When trigonal WMnPbO6 (P312) (using the BaMnWO6 cell parameters) is calculated with DFT-HSE06, the net magnetic moment is 0.3 μB/atom. When orthorhombic FeRu2Sr3O9 (Cmcm) is calculated with DFT-r2SCAN, the theoretical gap between filled and empty bands at the mesh's k-points, which can be wider than the band gap (0 if under 0.1 eV) is 0.00 eV.